At the PBEsol on HSE06 geometries level, a Ti–Lu defect pair (Ti_Hf–Lu_Hf) in monoclinic HfO2 (space group P2_1/c, no. 14) (charge +1, spin 1, about C1 symmetry, nucleus: Ti with 7 O at 1.82 to 2.22 Å, part of the defect, 2.08 Å from the atom with the most spin) (remark: not checked against measurements) shows an e²qQ/h of ⁴⁷Ti of 23.9 MHz.